Simulation summary

HSE06 predicts that interstitial H next to interstitial H in rutile TiO2 [P42/mnm] (charge 0, spin 1, about C1 symmetry, nucleus: Ti with 6 O at 1.98 to 2.04 Å, with the most spin) (remark: hardly checked against measurements for such a metal; much of the isotropic part may be the PAW potential's error; the orbital term is left out, and may be large) has a ⁴⁷Ti principal hyperfine coupling constant (smallest in magnitude) of 5.73 MHz, a principal value of A(⁴⁷Ti) with the second-largest magnitude of 11.1 MHz, a largest-magnitude principal value of the ⁴⁷Ti hyperfine tensor of 28.9 MHz and a core-polarization contribution to the ⁴⁷Ti isotropic hyperfine coupling of 24.5 MHz.